formula, system, method, remark, a_iso(²⁷Al) [MHz], ²⁷Al dipolar hyperfine coupling b (A∥ = a_iso + 2b) [MHz]
aluminum nitride, "oxygen-for-nitrogen substitution neighboring an yttrium-for-aluminum substitution (O_N–Y_Al), charge 0, spin 1/2, about C1 symmetry, nucleus: Al with 3 N at 1.90 to 1.92 Å and 1 O at 2.01 Å, with the most spin", HSE06 hybrid DFT, this charge is never the stable one; the isotropic part lacks core polarization, 225, 20.4